cubic SnTe (Fm-3m, #225), cell parameters taken from GeTe | DFT (PBEsol) (remark: doubtful) | density of states within about 0.2 eV of the Fermi level: 0.116 states/eV per atom
MgCuO2 (P4mm) | rev-vdW-DF2 | energy of formation: -1.56 eV/atom